r2SCAN predicts that the Y-Mg-Hf compound Y₂MgHf (P4/mmm) has a volume scaling exponent of the magnetic moment of 8.71 and a bulk modulus of elasticity of 49.5 GPa. r2SCAN+rVV10 predicts that strontium gold antimonide (SrAuSb) (P6₃/mmc) has a volume-normalized absorption cross section of a small nanosphere in water (400–700 nm) of 13 μm²/μm³ and a volume-normalized absorption cross section of a small nanosphere in water (700–1350 nm) of 2.1 μm²/μm³. r2SCAN+U predicts that NaCu2MnCl6 (C2/c) has an electronic DOS at the Fermi energy of 0.51 per eV per atom. r2SCAN+rVV10 gives strontium indium nitride (Sr₂InN) (Cmcm) a R(450 nm) of 44 %, a R(550 nm) of 36 %, a R(633 nm) of 42 % and a R(650 nm) of 43 %. r2SCAN gives magnesium indium fluoride (MgInF₃) (Pm-3m) an atomic volume of 14 Å^3/atom. HSE06 gives Ce4B4At5 (C2/m) a calculated direct gap Eg^dir of 0.43 eV. r2SCAN+rVV10 predicts that AgSn₂GeTe₄ (P2/m) has an electronic DOS at the Fermi energy of 0.25 per eV per atom. r2SCAN+rVV10 gives Cs₂ReO₂Cl₄ (I4/mmm) an atomic volume of 27 Å^3/atom.